DFT results

Zn4SSeTe2 [I-42m]
functional: revPBE0
computed energy band gap: 2.59 eV

GaSb2BP4 [Pm]
functional: evGW0@r2SCAN
computed energy band gap: 1.60 eV

AlCl2I [C2/m]
functional: HSE06+D3
remark: doubtful: it relaxed to a cell whose proportions differ from the given one's by over 8%
computed energy band gap: 4.98 eV

Sc2CuAg [P4/mmm]
functional: PBEsol
computed energy band gap: 0.00 eV